Crystal & Symmetry & System & Functional & Remark & Result \\
\hline
CsTmSiS4 & P212121 & - & r2SCAN and r2SCAN+rVV10 & - & largest electro-optic tensor element r$_{ij}$ 0.70 pm/V; (n³r)_max 6.12 pm/V; maximum electro-optic figure of merit n³r/ε (ε along the field) 0.64 pm/V \\
HfMnCuSe$_4$ & Imma & - & DFT-r2SCAN & - & averaged Cu self-IFC 70 N/m; averaged Mn self-IFC 90 N/m; averaged Hf self-IFC 126 N/m; averaged Se self-IFC 112 N/m \\
SnCdCa & P-62m & electrons & HSE06 with spin–orbit coupling & - & maximum S²σ/τ at 300 K 21 ×10¹⁰ W/(m K² s); maximum S²σ/τ at 600 K 45 ×10¹⁰ W/(m K² s); maximum S²σ/τ at 900 K 68 ×10¹⁰ W/(m K² s) \\
SmBO3 & P-1 & - & DFT-r2SCAN & - & dimensionless Fröhlich hole–phonon coupling constant 5.59; effective LO phonon energy ħω_LO 59 meV \\
cesium guanidinate (CH$_4$CsN$_3$) & Pnma & electrons & HSE06 with spin–orbit coupling & - & Seebeck coefficient (1e+18 cm⁻³ doping, 900 K) -766 μV K⁻¹; Seebeck coefficient (1e+19 cm⁻³ doping, 900 K) -568 μV K⁻¹; Seebeck coefficient (1e+20 cm⁻³ doping, 900 K) -368 μV K⁻¹; Seebeck coefficient (1e+21 cm⁻³ doping, 900 K) -164 μV K⁻¹ \\
hexagonal SrNiO3 & P63/mmc & holes & r2SCAN+U with spin–orbit coupling & - & Seebeck coefficient (1e+18 cm⁻³ doping, 600 K) 675 μV K⁻¹; Seebeck coefficient (1e+19 cm⁻³ doping, 600 K) 477 μV K⁻¹; Seebeck coefficient (1e+20 cm⁻³ doping, 600 K) 283 μV K⁻¹; Seebeck coefficient (1e+21 cm⁻³ doping, 600 K) 126 μV K⁻¹ \\
CuAu-ordered Ga2SbAs & P-4m2 & - & r2SCAN+rVV10 and r2SCAN & - & strongest IR peak position 245 1/cm; integrated intensity of the strongest infrared absorption band 408 km/mol; combined IR intensity of all vibrational modes 590 km/mol; highest infrared-active longitudinal optical mode frequency 260 1/cm \\
Bi2SeS2 & R-3m & - & r2SCAN with spin–orbit coupling & The undoped crystal's own electrons and holes change the coefficient by 10 μV/K or more up to 10¹⁹ per cm³ at 600 K and up to 10²⁰ at 900 K, and the second set's often at heavier doping and lower temperature too. Those values, of which some even have their sign reversed, hang on the gap, and on giving electrons and holes the same relaxation time. r2SCAN usually makes a gap too narrow. HSE06 gives these bands a gap of 0.62 eV & intrinsic charge-carrier density (n$_i$, 300 K) 3.9e+15 cm⁻³; intrinsic charge-carrier density (n$_i$, 600 K) 8.9e+17 cm⁻³; intrinsic charge-carrier density (n$_i$, 900 K) 7.8e+18 cm⁻³ \\
B2 ScAl & Pm-3m & - & DFT-r2SCAN & - & plasma frequency ω$_p$ 3.7 eV; rms electron speed at E$_F$ 0.52 ×10⁶ m/s; logarithmic average phonon frequency ω$_{log}$ 19 meV; coupling-weighted RMS phonon energy 24 meV; Eliashberg function moment 2∫ω α²F(ω) dω 97 meV²; energy below which phonons contribute 50% of the EPC constant λ 20 meV \\
hexagonal gallium(III) sulfide & P6$_1$ & 600 K & DFT-r2SCAN & - & 100 × F$_{cubic}$/F$_{harmonic}$ at classical thermal displacements 24; percentage contribution of four-phonon processes to the scattering of heat-carrying phonons 16; tunnelling contribution as a percentage of thermal conductivity 9 \\
silica (SiO$_2$) & C222$_1$ & - & DFT-r2SCAN & signs depend on the cell's orientation & piezoelectric strain tensor component d$_{14}$ -0.3 pC/N; piezoelectric strain tensor component d$_{25}$ -4.8 pC/N; piezoelectric strain tensor component d$_{36}$ 1.6 pC/N \\
Sr5O(AsO4)3 & P63/m & - & DFT-r2SCAN & without LO-TO splitting & top zone-centre optical mode 871 1/cm \\
PbRaSi$_2$O$_6$ & Cmcm & - & DFT-r2SCAN & - & rms displacement u$_{rms}$ of Si along [100] at T = 298 K 0.082 Å; √⟨u_b²⟩ of Si at 298 K 0.081 Å; u$_{rms}$ of Si along c at 298 K 0.074 Å; rms displacement u$_{rms}$ of O along [100] at T = 298 K 0.121 Å; √⟨u_b²⟩ of O at 298 K 0.121 Å; u$_{rms}$ of O along c at 298 K 0.119 Å \\
Sr5CaTe6 & C2/m & electrons & HSE06 with spin–orbit coupling & - & Seebeck coefficient (1e+18 cm⁻³ doping, 900 K) -620 μV K⁻¹; Seebeck coefficient (1e+19 cm⁻³ doping, 900 K) -422 μV K⁻¹; Seebeck coefficient (1e+20 cm⁻³ doping, 900 K) -230 μV K⁻¹; Seebeck coefficient (1e+21 cm⁻³ doping, 900 K) -75 μV K⁻¹ \\
SnTiCa$_2$Si$_2$O$_{10}$ & P-1 & holes & HSE06 with spin–orbit coupling & - & Seebeck coefficient (1e+18 cm⁻³ doping, 900 K) 827 μV K⁻¹; Seebeck coefficient (1e+19 cm⁻³ doping, 900 K) 629 μV K⁻¹; Seebeck coefficient (1e+20 cm⁻³ doping, 900 K) 430 μV K⁻¹; Seebeck coefficient (1e+21 cm⁻³ doping, 900 K) 232 μV K⁻¹ \\
NbMnLaBaO$_6$ & P1 & - & r2SCAN+U and HSE06 & signs depend on the cell's orientation & piezoelectric polarisation per unit strain, e$_{11}$ 0.10 C/m2; piezoelectric polarisation per unit strain, e$_{12}$ -0.25 C/m2; piezoelectric polarisation per unit strain, e$_{13}$ 0.21 C/m2; piezoelectric polarisation per unit strain, e$_{14}$ 0.00 C/m2; piezoelectric polarisation per unit strain, e$_{15}$ -0.25 C/m2; piezoelectric polarisation per unit strain, e$_{16}$ -0.20 C/m2 \\
AlBiBa$_2$O$_6$ & Fm-3m & holes & r2SCAN with spin–orbit coupling & The undoped crystal's own electrons and holes change the coefficient by 10 μV/K or more up to 10¹⁸ per cm³ at 300 K, up to 10²⁰ at 600 K and up to 10²⁰ at 900 K, and the second set's often at heavier doping and lower temperature too. Those values, of which some even have their sign reversed, hang on the gap, and on giving electrons and holes the same relaxation time. r2SCAN usually makes a gap too narrow. HSE06 gives these bands a gap of 1.24 eV & Seebeck coefficient (1e+18 cm⁻³ doping, 300 K) 676 μV K⁻¹; Seebeck coefficient (1e+19 cm⁻³ doping, 300 K) 532 μV K⁻¹; Seebeck coefficient (1e+20 cm⁻³ doping, 300 K) 336 μV K⁻¹; Seebeck coefficient (1e+21 cm⁻³ doping, 300 K) 149 μV K⁻¹ \\
CdLi$_2$GeO$_4$ & Pmn2$_1$ & - & DFT-r2SCAN & - & rms displacement u$_{rms}$ of Li along [100] at T = 298 K 0.108 Å; √⟨u_b²⟩ of Li at 298 K 0.105 Å; u$_{rms}$ of Li along c at 298 K 0.108 Å; rms displacement u$_{rms}$ of Cd along [100] at T = 298 K 0.084 Å; √⟨u_b²⟩ of Cd at 298 K 0.110 Å; u$_{rms}$ of Cd along c at 298 K 0.104 Å \\
Cr$_4$FeCuSe$_4$S$_4$ & F-43m & 600 K & DFT-r2SCAN & - & lattice contribution to the thermal conductivity 3.4 W/(m K); isotopically pure lattice thermal conductivity 3.4 W/(m K); polycrystalline lattice thermal conductivity (100 nm grain size) 2.3 W/(m K); lattice thermal diffusivity 1.6 mm²/s; constant-volume heat capacity 2.13 MJ/(m³ K); anharmonic phonon line width in % of frequency (heat-capacity-weighted average) 3.6 \\
ordered Hg$_{0.5}$Zn$_{0.5}$Se$_{0.5}$S$_{0.5}$ & R3m & - & HSE06 with spin–orbit coupling & - & intrinsic charge-carrier density (n$_i$, 900 K) 1.5e+16 cm⁻³ \\
MgNa$_3$HP$_2$O$_8$ & P-1 & - & DFT-r2SCAN & - & distance between the nearest hydrogen and oxygen atoms 1.20 Å; distance between the nearest phosphorus and oxygen atoms 1.52 Å; distance between the nearest magnesium and oxygen atoms 2.03 Å; distance between the nearest sodium and oxygen atoms 2.29 Å \\
Cs$_3$Mo$_4$O$_{16}$P$_3$ & P1 & - & r2SCAN+U & - & phonon free energy at 50 K 76 meV atom⁻¹; phonon free energy at 100 K 73 meV atom⁻¹; phonon free energy at 200 K 60 meV atom⁻¹; phonon free energy at 298 K 41 meV atom⁻¹; phonon free energy at 600 K -53 meV atom⁻¹; phonon free energy at 1000 K -230 meV atom⁻¹ \\
RbBe2PH2 & Cmcm & at 600 K & DFT-r2SCAN & - & κ$_L$,a 0.97 W/(m K); LTC along the b-axis 0.93 W/(m K); c-axis phonon thermal conductivity k$_{ph}$ 5.9 W/(m K) \\
ScBiSe$_3$ & P2$_1$/m & - & r2SCAN+rVV10 & - & high-frequency edge of the phonon DOS 295 1/cm; highest LO phonon frequency at Γ 295 1/cm; phonon band centre 132 1/cm; Debye temperature θ$_D$ from the average phonon frequency 254 K; maximum phonon gap width Δω$_{max}$ 0 1/cm; zero-point energy 24.6 meV atom⁻¹ \\